DFT results

r2SCAN on r2SCAN+rVV10 geometries gives a surface Mo atom (bonded to 10 Mo, and to Cl and Ti of the adsorbate; 1.1 Å below the adsorbate-free surface's top heavy atom) beside reacted TiCl4 (split into Cl2Ti (on Mo and O) and 2 × Cl (on Mo)) on (110) surface of molybdenum with a 2×1 superstructure of oxygen in threefold hollows at half-monolayer coverage (coverage = 0.89/nm2) (remark: other products may be lower) a Bader charge on Mo in the ground state of 0.17 e and a Bader charge on core-ionised Mo, counting the hole's positive charge of -0.26 e.